We ran r2SCAN on HgRbF<sub>4</sub> (I4<sub>1</sub>/amd) and found that its atomic volume is 18 Å³ per atom.